First-principles data

formula & space group & system & functional & result & experiment \\
\hline
hexagonal V5Ge & P-62m & - & r2SCAN+rVV10 & density of electronic states g(E) within roughly 0.2 eV on either side of the Fermi level 1.047 states/eV per atom & - \\
orthorhombic indium sesquioxide (In2O3) & Cmc21 & under biaxial strain of +3% in the (001) plane & HSE06 & calculated electronic band gap 2.53 eV & unstrained In2O3 (cubic bixbyite, Ia-3): band gap = 2.9 eV (indirect) \\